Computed values

With r2SCAN+rVV10, we obtain for Fe-doped 2H-WSe₂ monolayer (free-standing) with Fe replacing W and a neighbouring adsorbed H atom (remark: the same atoms are lower as another defect; not checked against measurements) a formation energy when neutral (from bcc Fe, H2 gas and bcc W) of 3.02 eV.